## AuFeLa$_{3}$ [C2/m, #12], (010) slab, slab thickness = 7.7 Å
GGA-PBEsol results
theoretical band gap: 0.00 eV

## Cu$_{2}$O$_{8}$Ti$_{3}$ [C2/m, #12], Nb-for-Ti substitution (site 1 of 2), substituted fraction x = 1/6
EV93 results
remark: not the ground state
theoretical gap between filled and empty levels: 0.000 eV

## SSe$_{2}$Sr$_{3}$ [P$\bar{3}$m1, #164]
mTASK results
theoretical widest gap near the Fermi level: 4.247 eV
theoretical gap between filled and empty levels: 4.247 eV

## rutile O$_{2}$V, (001) slab, slab thickness = 4.2 Å
r²SCAN results
electron affinity: 5.04 eV

## As$_{3}$Sb$_{2}$Sc$_{6}$Te [C2/m, #12], neutral Te-on-As antisite (site 1 of 2), 36 atoms/cell
r²SCAN results
mean outward shift of the defect site's first shell of neighbours: 0.160 Å
largest shift of a host atom: 0.184 Å

## SrUO4 [R-3m], (11-20) surface, 7.8 Å film
MVS results
electron affinity: 2.83 eV

## Fe$_{6}$GeMn [P$\bar{6}$m2, #187]
r²SCAN results
density of states within about 0.4 eV of the Fermi level: 0.644 states/eV per atom
spin polarisation near the Fermi level: -48.41 %
largest spin moment on one atom: 3.836 μB

## Mg4VO5 [I4/m], (001) surface, 4.2 Å film
GGA-PBEsol results
remark: not the ground state
largest spin moment on one atom: 2.208 μB

## PbSr$_{2}$ [Pnma, #62], (001) slab, slab thickness = 5.0 Å
HISS+SOC results
remark: doubtful: the k-points may have missed a band edge, or a crossing of bands
ionization potential: 2.48 eV

## Ga$_{2}$Se$_{2}$Te [I4$_{1}$md, #109], Zn-for-Ga substitution, substituted fraction x = 1/16
r2SCAN+D3(BJ)-ATM results
remark: doubtful: the moment doesn't fit the electron count, so bands are partly filled on this k-mesh
net spin moment of the cell: 0.532 μB
largest spin moment on one atom: 0.157 μB

## ordered SnS$_{0.5}$Se$_{0.5}$ [Pmc2$_{1}$, #26]
rev-vdW-DF2 results
volume: 26.1 Å³ per atom

## AsSeCl [C2/m], sheet, 2 layers
PBEsol+D3 results
hole mass (harmonic mean over directions): 0.585 m_e